Relaxed structures from a DFT study of the reaction WCl5 → WCl4* + Cl* (dissociative adsorption) on bare Cu(110)

They can include metastable forms and reference structures, such as a clean host or a free molecule. Learned potentials proposed many of the starting structures, and made any amorphous part.

A slab (Cl5Cu72W, net moment 2.4 μB), relaxed in r2SCAN+rVV10 with the first 24 atoms held:
78
Lattice="10.07 0 0 0 10.6809 0 0 0 25" pbc="T T F"
Cu 1.259 1.78 6
Cu 3.776 1.78 6
Cu 6.294 1.78 6
Cu 8.811 1.78 6
Cu 1.259 5.34 6
Cu 3.776 5.34 6
Cu 6.294 5.34 6
Cu 8.811 5.34 6
Cu 1.259 8.901 6
Cu 3.776 8.901 6
Cu 6.294 8.901 6
Cu 8.811 8.901 6
Cu 0 0 7.259
Cu 2.518 0 7.259
Cu 5.035 0 7.259
Cu 7.552 0 7.259
Cu 0 3.56 7.259
Cu 2.518 3.56 7.259
Cu 5.035 3.56 7.259
Cu 7.552 3.56 7.259
Cu 0 7.121 7.259
Cu 2.518 7.121 7.259
Cu 5.035 7.121 7.259
Cu 7.552 7.121 7.259
Cu 1.259 1.78 8.503
Cu 3.778 1.78 8.516
Cu 6.29 1.78 8.503
Cu 8.811 1.78 8.514
Cu 1.255 5.337 8.5
Cu 3.782 5.335 8.492
Cu 6.294 5.335 8.513
Cu 8.809 5.333 8.517
Cu 1.255 8.904 8.5
Cu 3.782 8.906 8.492
Cu 6.294 8.907 8.513
Cu 8.809 8.908 8.517
Cu 2.52 7.121 9.733
Cu 5.045 7.121 9.743
Cu 10.055 7.121 9.746
Cu 5.032 0.007 9.798
Cu 7.549 0.002 9.766
Cu 0.001 3.562 9.794
Cu 2.522 3.566 9.761
Cu 5.032 3.553 9.799
Cu 7.549 3.559 9.766
Cu 7.556 7.121 9.755
Cu 0.001 10.679 9.794
Cu 2.522 10.675 9.761
Cu 1.253 1.78 11.004
Cu 6.303 1.78 11.026
Cu 1.252 5.361 11.019
Cu 3.782 5.353 11.019
Cu 1.252 8.881 11.019
Cu 3.783 8.888 11.019
Cu 3.758 1.78 11.114
Cu 8.824 1.78 11.08
Cu 6.295 5.338 11.057
Cu 8.813 5.334 11.075
Cu 6.295 8.904 11.057
Cu 8.813 8.907 11.075
Cu 7.559 0.003 12.201
Cu 2.513 3.595 12.19
Cu 7.559 3.557 12.201
Cu 2.52 7.121 12.171
Cu 5.037 7.121 12.184
Cu 7.554 7.121 12.198
Cu 10.067 7.121 12.194
Cu 2.513 10.646 12.19
Cu 5.037 0.01 12.262
Cu 0.001 3.569 12.283
Cu 5.037 3.551 12.262
Cu 0.001 10.673 12.283
W 3.343 1.779 14.101
Cl 1.454 0.079 14.188
Cl 1.453 3.477 14.188
Cl 5.069 0.1 14.474
Cl 5.068 3.46 14.473
Cl 3.067 1.779 16.405

A slab (Cl5Cu72W, net moment 2.7 μB), relaxed in r2SCAN+rVV10 with the first 24 atoms held:
78
Lattice="10.07 0 0 0 10.6809 0 0 0 25" pbc="T T F"
Cu 1.259 1.78 6
Cu 3.776 1.78 6
Cu 6.294 1.78 6
Cu 8.811 1.78 6
Cu 1.259 5.34 6
Cu 3.776 5.34 6
Cu 6.294 5.34 6
Cu 8.811 5.34 6
Cu 1.259 8.901 6
Cu 3.776 8.901 6
Cu 6.294 8.901 6
Cu 8.811 8.901 6
Cu 0 0 7.259
Cu 2.518 0 7.259
Cu 5.035 0 7.259
Cu 7.552 0 7.259
Cu 0 3.56 7.259
Cu 2.518 3.56 7.259
Cu 5.035 3.56 7.259
Cu 7.552 3.56 7.259
Cu 0 7.121 7.259
Cu 2.518 7.121 7.259
Cu 5.035 7.121 7.259
Cu 7.552 7.121 7.259
Cu 1.254 1.791 8.494
Cu 3.781 1.791 8.493
Cu 6.295 1.792 8.512
Cu 8.81 1.789 8.509
Cu 1.26 5.338 8.525
Cu 3.775 5.343 8.525
Cu 6.292 5.34 8.505
Cu 8.813 5.342 8.506
Cu 1.254 8.89 8.493
Cu 3.781 8.89 8.494
Cu 6.295 8.892 8.509
Cu 8.811 8.888 8.512
Cu 2.518 0 9.72
Cu 7.553 0 9.746
Cu 10.054 0.004 9.732
Cu 5.05 10.677 9.732
Cu 0.003 3.57 9.802
Cu 2.519 3.555 9.781
Cu 5.027 3.574 9.797
Cu 7.557 3.567 9.757
Cu 0.008 7.107 9.798
Cu 2.517 7.126 9.78
Cu 5.032 7.11 9.803
Cu 7.548 7.114 9.758
Cu 3.793 1.737 10.99
Cu 1.257 1.757 11.015
Cu 6.304 1.774 11.05
Cu 1.242 8.944 10.99
Cu 3.779 8.924 11.015
Cu 8.816 1.783 11.05
Cu 1.293 5.329 11.116
Cu 6.282 5.331 11.052
Cu 8.824 5.35 11.054
Cu 3.741 5.351 11.12
Cu 6.288 8.898 11.051
Cu 8.801 8.907 11.051
Cu 2.518 0 12.168
Cu 7.552 0 12.193
Cu 10.062 0.008 12.185
Cu 2.555 3.451 12.227
Cu 7.566 3.561 12.179
Cu 7.539 7.12 12.18
Cu 2.48 7.229 12.222
Cu 5.042 10.673 12.185
Cu 0.014 3.533 12.269
Cu 5.071 3.52 12.259
Cu 5.02 7.146 12.27
Cu 10.035 7.163 12.262
W 2.545 5.345 14.147
Cl 3.925 3.302 14.24
Cl 1.146 7.38 14.232
Cl 0.479 4.002 14.39
Cl 4.61 6.679 14.403
Cl 2.535 5.348 16.464

A slab (Cl5Cu72W, net moment 2.4 μB), relaxed in r2SCAN+rVV10 with the first 24 atoms held:
78
Lattice="10.07 0 0 0 10.6809 0 0 0 25" pbc="T T F"
Cu 1.259 1.78 6
Cu 3.776 1.78 6
Cu 6.294 1.78 6
Cu 8.811 1.78 6
Cu 1.259 5.34 6
Cu 3.776 5.34 6
Cu 6.294 5.34 6
Cu 8.811 5.34 6
Cu 1.259 8.901 6
Cu 3.776 8.901 6
Cu 6.294 8.901 6
Cu 8.811 8.901 6
Cu 0 0 7.259
Cu 2.518 0 7.259
Cu 5.035 0 7.259
Cu 7.552 0 7.259
Cu 0 3.56 7.259
Cu 2.518 3.56 7.259
Cu 5.035 3.56 7.259
Cu 7.552 3.56 7.259
Cu 0 7.121 7.259
Cu 2.518 7.121 7.259
Cu 5.035 7.121 7.259
Cu 7.552 7.121 7.259
Cu 1.259 1.78 8.514
Cu 3.776 1.78 8.503
Cu 6.296 1.78 8.516
Cu 8.808 1.78 8.504
Cu 1.257 5.333 8.517
Cu 3.773 5.337 8.5
Cu 6.299 5.335 8.492
Cu 8.812 5.334 8.513
Cu 1.257 8.908 8.517
Cu 3.773 8.904 8.5
Cu 6.299 8.907 8.492
Cu 8.812 8.907 8.513
Cu 2.503 7.121 9.745
Cu 5.037 7.121 9.733
Cu 7.562 7.121 9.743
Cu 7.55 0.008 9.799
Cu 10.067 0.002 9.766
Cu 2.518 3.562 9.794
Cu 5.04 3.566 9.761
Cu 7.55 3.552 9.799
Cu 10.067 3.558 9.766
Cu 0.003 7.121 9.755
Cu 2.518 10.679 9.794
Cu 5.04 10.675 9.761
Cu 3.771 1.78 11.005
Cu 8.82 1.78 11.027
Cu 3.769 5.361 11.018
Cu 6.3 5.353 11.018
Cu 3.769 8.88 11.018
Cu 6.3 8.888 11.018
Cu 1.272 1.78 11.08
Cu 6.275 1.78 11.117
Cu 1.261 5.334 11.074
Cu 8.812 5.338 11.057
Cu 1.261 8.907 11.075
Cu 8.812 8.903 11.057
Cu 0.006 0.003 12.2
Cu 0.006 3.558 12.2
Cu 5.03 3.596 12.19
Cu 0.002 7.121 12.198
Cu 2.514 7.121 12.194
Cu 5.037 7.12 12.171
Cu 7.554 7.12 12.184
Cu 5.03 10.645 12.19
Cu 7.555 0.009 12.262
Cu 2.518 3.569 12.283
Cu 7.555 3.552 12.262
Cu 2.518 10.672 12.283
W 5.856 1.781 14.102
Cl 3.964 0.083 14.187
Cl 3.965 3.482 14.188
Cl 7.578 0.099 14.475
Cl 7.578 3.463 14.475
Cl 5.578 1.78 16.407

A slab (Cl5Cu72W, net moment 2.4 μB), relaxed in r2SCAN+rVV10 with the first 24 atoms held:
78
Lattice="10.07 0 0 0 10.6809 0 0 0 25" pbc="T T F"
Cu 1.259 1.78 6
Cu 3.776 1.78 6
Cu 6.294 1.78 6
Cu 8.811 1.78 6
Cu 1.259 5.34 6
Cu 3.776 5.34 6
Cu 6.294 5.34 6
Cu 8.811 5.34 6
Cu 1.259 8.901 6
Cu 3.776 8.901 6
Cu 6.294 8.901 6
Cu 8.811 8.901 6
Cu 0 0 7.259
Cu 2.518 0 7.259
Cu 5.035 0 7.259
Cu 7.552 0 7.259
Cu 0 3.56 7.259
Cu 2.518 3.56 7.259
Cu 5.035 3.56 7.259
Cu 7.552 3.56 7.259
Cu 0 7.121 7.259
Cu 2.518 7.121 7.259
Cu 5.035 7.121 7.259
Cu 7.552 7.121 7.259
Cu 1.259 1.78 8.503
Cu 3.776 1.78 8.515
Cu 6.297 1.78 8.504
Cu 8.809 1.78 8.516
Cu 1.263 5.337 8.5
Cu 3.778 5.333 8.517
Cu 6.293 5.335 8.513
Cu 8.806 5.335 8.492
Cu 1.262 8.904 8.5
Cu 3.778 8.909 8.518
Cu 6.293 8.907 8.513
Cu 8.806 8.907 8.493
Cu 2.532 7.121 9.746
Cu 7.543 7.121 9.743
Cu 10.068 7.121 9.734
Cu 5.038 0.002 9.767
Cu 7.555 0.008 9.799
Cu 2.517 3.562 9.795
Cu 5.038 3.558 9.767
Cu 7.555 3.553 9.799
Cu 10.065 3.566 9.761
Cu 5.032 7.121 9.756
Cu 2.517 10.679 9.795
Cu 10.065 10.675 9.761
Cu 1.264 1.78 11.004
Cu 6.284 1.78 11.027
Cu 1.266 5.361 11.019
Cu 8.805 5.353 11.019
Cu 1.266 8.881 11.019
Cu 8.805 8.888 11.019
Cu 3.763 1.78 11.081
Cu 8.83 1.78 11.115
Cu 3.774 5.334 11.075
Cu 6.293 5.337 11.057
Cu 3.774 8.907 11.076
Cu 6.293 8.904 11.058
Cu 5.029 0.003 12.201
Cu 0.004 3.596 12.19
Cu 5.029 3.557 12.201
Cu 2.521 7.12 12.194
Cu 5.033 7.12 12.198
Cu 7.55 7.12 12.185
Cu 10.068 7.12 12.172
Cu 0.004 10.646 12.191
Cu 7.551 0.01 12.263
Cu 2.516 3.569 12.284
Cu 7.55 3.55 12.263
Cu 2.516 10.672 12.284
W 9.245 1.782 14.102
Cl 1.065 0.086 14.189
Cl 1.062 3.483 14.19
Cl 7.523 0.101 14.475
Cl 7.522 3.463 14.475
Cl 9.521 1.783 16.408

A slab (Cl5Cu72W, net moment 1.9 μB), relaxed in r2SCAN+rVV10 with the first 24 atoms held:
78
Lattice="10.07 0 0 0 10.6809 0 0 0 25" pbc="T T F"
Cu 1.259 1.78 6
Cu 3.776 1.78 6
Cu 6.294 1.78 6
Cu 8.811 1.78 6
Cu 1.259 5.34 6
Cu 3.776 5.34 6
Cu 6.294 5.34 6
Cu 8.811 5.34 6
Cu 1.259 8.901 6
Cu 3.776 8.901 6
Cu 6.294 8.901 6
Cu 8.811 8.901 6
Cu 0 0 7.259
Cu 2.518 0 7.259
Cu 5.035 0 7.259
Cu 7.552 0 7.259
Cu 0 3.56 7.259
Cu 2.518 3.56 7.259
Cu 5.035 3.56 7.259
Cu 7.552 3.56 7.259
Cu 0 7.121 7.259
Cu 2.518 7.121 7.259
Cu 5.035 7.121 7.259
Cu 7.552 7.121 7.259
Cu 1.265 1.78 8.507
Cu 3.776 1.78 8.547
Cu 6.288 1.78 8.507
Cu 8.811 1.78 8.517
Cu 1.261 5.337 8.499
Cu 3.776 5.339 8.49
Cu 6.291 5.337 8.499
Cu 8.811 5.328 8.512
Cu 1.261 8.904 8.499
Cu 3.776 8.902 8.49
Cu 6.291 8.904 8.499
Cu 8.811 8.913 8.512
Cu 7.562 7.121 9.74
Cu 10.059 7.121 9.74
Cu 0.007 0.001 9.768
Cu 2.52 0.005 9.783
Cu 5.031 0.005 9.783
Cu 7.545 0.001 9.768
Cu 0.006 3.559 9.768
Cu 2.52 3.555 9.783
Cu 5.032 3.555 9.783
Cu 7.545 3.559 9.768
Cu 2.512 7.12 9.773
Cu 5.039 7.121 9.772
Cu 1.246 1.78 11.035
Cu 6.306 1.78 11.036
Cu 8.811 5.344 11.049
Cu 1.25 5.366 11.028
Cu 3.776 5.35 10.995
Cu 6.302 5.367 11.027
Cu 1.25 8.875 11.028
Cu 3.776 8.891 10.994
Cu 6.302 8.875 11.027
Cu 8.811 8.897 11.05
Cu 8.81 1.78 11.083
Cu 3.776 1.78 11.19
Cu 2.48 3.611 12.22
Cu 5.072 3.614 12.219
Cu 7.567 3.583 12.211
Cu 10.055 3.584 12.21
Cu 7.566 7.121 12.189
Cu 10.057 7.12 12.189
Cu 2.481 10.63 12.22
Cu 5.071 10.627 12.219
Cu 7.566 10.657 12.212
Cu 10.055 10.658 12.211
Cu 2.494 7.12 12.268
Cu 5.058 7.121 12.267
W 3.78 1.78 13.804
Cl 3.777 7.118 14.095
Cl 2.112 0.158 14.435
Cl 5.454 0.161 14.431
Cl 2.11 3.402 14.435
Cl 5.453 3.402 14.432

A slab (Cl5Cu72W, net moment 1.8 μB), relaxed in r2SCAN+rVV10 with the first 24 atoms held:
78
Lattice="10.07 0 0 0 10.6809 0 0 0 25" pbc="T T F"
Cu 1.259 1.78 6
Cu 3.776 1.78 6
Cu 6.294 1.78 6
Cu 8.811 1.78 6
Cu 1.259 5.34 6
Cu 3.776 5.34 6
Cu 6.294 5.34 6
Cu 8.811 5.34 6
Cu 1.259 8.901 6
Cu 3.776 8.901 6
Cu 6.294 8.901 6
Cu 8.811 8.901 6
Cu 0 0 7.259
Cu 2.518 0 7.259
Cu 5.035 0 7.259
Cu 7.552 0 7.259
Cu 0 3.56 7.259
Cu 2.518 3.56 7.259
Cu 5.035 3.56 7.259
Cu 7.552 3.56 7.259
Cu 0 7.121 7.259
Cu 2.518 7.121 7.259
Cu 5.035 7.121 7.259
Cu 7.552 7.121 7.259
Cu 1.26 1.781 8.496
Cu 3.779 1.775 8.487
Cu 6.291 1.771 8.507
Cu 8.81 1.772 8.508
Cu 1.26 5.339 8.496
Cu 3.779 5.346 8.488
Cu 8.81 5.349 8.508
Cu 6.291 5.35 8.507
Cu 1.262 8.901 8.505
Cu 3.777 8.901 8.548
Cu 6.287 8.901 8.508
Cu 8.814 8.901 8.517
Cu 5.042 3.56 9.737
Cu 7.559 3.56 9.741
Cu 0.004 0 9.775
Cu 2.52 3.561 9.767
Cu 10.054 3.56 9.771
Cu 0.003 7.12 9.774
Cu 2.525 7.122 9.771
Cu 5.029 7.129 9.793
Cu 7.547 7.125 9.764
Cu 2.525 10.679 9.771
Cu 5.029 10.672 9.793
Cu 7.547 10.677 9.764
Cu 1.246 1.804 10.996
Cu 3.778 1.804 11.012
Cu 6.303 1.788 11.03
Cu 1.246 5.316 10.996
Cu 3.778 5.317 11.013
Cu 6.302 5.333 11.031
Cu 1.252 8.9 11.026
Cu 6.301 8.901 11.044
Cu 8.814 1.792 11.055
Cu 8.813 5.328 11.054
Cu 8.814 8.901 11.081
Cu 3.774 8.901 11.192
Cu 5.066 0.049 12.248
Cu 7.572 0.019 12.201
Cu 10.062 0.018 12.223
Cu 2.481 0.069 12.19
Cu 5.048 3.56 12.171
Cu 7.542 3.56 12.187
Cu 2.479 7.051 12.192
Cu 5.066 7.072 12.248
Cu 7.571 7.102 12.202
Cu 10.06 7.102 12.22
Cu 2.54 3.56 12.266
Cu 10.04 3.561 12.287
W 3.657 8.901 13.801
Cl 1.265 3.563 14.103
Cl 1.966 7.276 14.377
Cl 1.946 10.514 14.369
Cl 5.31 7.289 14.481
Cl 5.286 10.53 14.486

A slab (Cl5Cu72W, net moment 1.9 μB), relaxed in r2SCAN+rVV10 with the first 24 atoms held:
78
Lattice="10.07 0 0 0 10.6809 0 0 0 25" pbc="T T F"
Cu 1.259 1.78 6
Cu 3.776 1.78 6
Cu 6.294 1.78 6
Cu 8.811 1.78 6
Cu 1.259 5.34 6
Cu 3.776 5.34 6
Cu 6.294 5.34 6
Cu 8.811 5.34 6
Cu 1.259 8.901 6
Cu 3.776 8.901 6
Cu 6.294 8.901 6
Cu 8.811 8.901 6
Cu 0 0 7.259
Cu 2.518 0 7.259
Cu 5.035 0 7.259
Cu 7.552 0 7.259
Cu 0 3.56 7.259
Cu 2.518 3.56 7.259
Cu 5.035 3.56 7.259
Cu 7.552 3.56 7.259
Cu 0 7.121 7.259
Cu 2.518 7.121 7.259
Cu 5.035 7.121 7.259
Cu 7.552 7.121 7.259
Cu 1.255 1.78 8.507
Cu 3.776 1.78 8.514
Cu 6.298 1.78 8.507
Cu 8.811 1.78 8.548
Cu 1.257 5.336 8.498
Cu 3.776 5.336 8.505
Cu 6.295 5.336 8.498
Cu 8.81 5.33 8.493
Cu 1.257 8.905 8.498
Cu 3.776 8.905 8.505
Cu 6.295 8.906 8.498
Cu 8.81 8.911 8.493
Cu 0 7.121 9.735
Cu 7.55 7.121 9.735
Cu 2.508 0.002 9.766
Cu 5.043 0.002 9.766
Cu 7.557 0.008 9.786
Cu 10.064 0.006 9.783
Cu 2.508 3.559 9.766
Cu 5.043 3.558 9.766
Cu 7.557 3.553 9.786
Cu 10.064 3.554 9.783
Cu 2.525 7.12 9.772
Cu 5.027 7.121 9.773
Cu 1.259 1.78 11.034
Cu 6.291 1.78 11.036
Cu 3.775 5.343 11.025
Cu 1.27 5.366 11.025
Cu 6.281 5.364 11.027
Cu 8.809 5.351 11.01
Cu 1.271 8.875 11.025
Cu 3.775 8.898 11.025
Cu 6.281 8.877 11.027
Cu 8.81 8.891 11.009
Cu 3.775 1.78 11.072
Cu 8.811 1.78 11.204
Cu 0.037 3.625 12.226
Cu 2.531 3.574 12.201
Cu 5.019 3.574 12.199
Cu 7.514 3.62 12.232
Cu 7.56 7.122 12.168
Cu 10.061 7.12 12.167
Cu 0.037 10.616 12.226
Cu 7.514 10.62 12.232
Cu 2.531 10.668 12.201
Cu 5.018 10.667 12.199
Cu 2.496 7.12 12.28
Cu 5.055 7.121 12.28
W 8.825 1.781 13.813
Cl 3.775 7.121 14.116
Cl 0.431 0.161 14.437
Cl 0.43 3.401 14.438
Cl 7.157 0.161 14.45
Cl 7.157 3.401 14.45

A slab (Cl5Cu72W, net moment 1.9 μB), relaxed in r2SCAN+rVV10 with the first 24 atoms held:
78
Lattice="10.07 0 0 0 10.6809 0 0 0 25" pbc="T T F"
Cu 1.259 1.78 6
Cu 3.776 1.78 6
Cu 6.294 1.78 6
Cu 8.811 1.78 6
Cu 1.259 5.34 6
Cu 3.776 5.34 6
Cu 6.294 5.34 6
Cu 8.811 5.34 6
Cu 1.259 8.901 6
Cu 3.776 8.901 6
Cu 6.294 8.901 6
Cu 8.811 8.901 6
Cu 0 0 7.259
Cu 2.518 0 7.259
Cu 5.035 0 7.259
Cu 7.552 0 7.259
Cu 0 3.56 7.259
Cu 2.518 3.56 7.259
Cu 5.035 3.56 7.259
Cu 7.552 3.56 7.259
Cu 0 7.121 7.259
Cu 2.518 7.121 7.259
Cu 5.035 7.121 7.259
Cu 7.552 7.121 7.259
Cu 1.262 1.78 8.505
Cu 3.779 1.78 8.545
Cu 6.288 1.78 8.509
Cu 8.812 1.78 8.519
Cu 1.258 5.339 8.491
Cu 3.781 5.34 8.487
Cu 6.291 5.335 8.505
Cu 8.808 5.327 8.514
Cu 1.258 8.902 8.492
Cu 3.781 8.901 8.487
Cu 6.291 8.907 8.506
Cu 8.808 8.915 8.515
Cu 7.558 7.121 9.748
Cu 10.049 7.121 9.734
Cu 0.006 0 9.783
Cu 5.033 0.01 9.798
Cu 7.546 0.005 9.766
Cu 0.006 3.56 9.78
Cu 2.52 3.563 9.761
Cu 5.033 3.55 9.797
Cu 7.546 3.555 9.766
Cu 2.517 7.12 9.762
Cu 5.048 7.12 9.775
Cu 2.521 10.678 9.759
Cu 1.25 1.781 11.025
Cu 6.304 1.779 11.045
Cu 1.242 5.382 11.006
Cu 3.784 5.355 10.988
Cu 6.297 5.352 11.045
Cu 1.243 8.859 11.006
Cu 3.784 8.885 10.987
Cu 6.298 8.889 11.045
Cu 8.821 1.779 11.088
Cu 8.809 5.338 11.055
Cu 8.812 8.904 11.057
Cu 3.76 1.781 11.178
Cu 2.478 3.647 12.171
Cu 7.567 3.574 12.203
Cu 10.064 3.587 12.242
Cu 7.562 7.121 12.19
Cu 10.05 7.12 12.187
Cu 2.483 10.593 12.166
Cu 7.569 10.666 12.202
Cu 5.056 3.587 12.256
Cu 2.492 7.12 12.256
Cu 5.058 7.12 12.273
Cu -0.001 10.657 12.251
Cu 5.057 10.654 12.256
W 3.545 1.776 13.788
Cl 3.759 7.116 14.092
Cl 1.789 0.162 14.308
Cl 1.812 3.403 14.321
Cl 5.154 0.148 14.504
Cl 5.169 3.394 14.5
